First-principles data

## TaNb2C2 [P4/mbm]
PBEsol results
single-crystal elastic constant C33: 444.0 GPa
single-crystal elastic constant C44: 148.6 GPa
ω$_{max}$(Γ) of the simulation cell: 551.6 cm^-1
mixing enthalpy with respect to P4/mbm Nb$_{3}$C$_{2}$ and P4/mbm Ta$_{3}$C$_{2}$: -6.241 meV per atom
ν$_{VRH}$: 0.276
longitudinal wave velocity of the polycrystalline aggregate: 6.662 km/s

## Rb$_{2}$Ge$_{2}$SbBi [Cm]
PET-OMat-S+D3(BJ) (machine-learned potential) results
ω$_{max}$(Γ) of the simulation cell: 212.2 cm^-1

## Cd$_{6}$S$_{5}$Se [C222]
PET-OMat-S+D3(BJ) (machine-learned potential) results
G$_{H}$: 16.51 GPa
Hill Young's modulus E$_{H}$: 45.18 GPa
ν$_{VRH}$: 0.369
longitudinal wave velocity of the polycrystalline aggregate: 4.020 km/s
polycrystalline transverse sound velocity: 1.833 km/s
Debye characteristic temperature from elastic data: 208.3 K

## La$_{4}$Au$_{2}$O [I4/mmm]
PBEsol results
cell volume per atom: 26 Å³/atom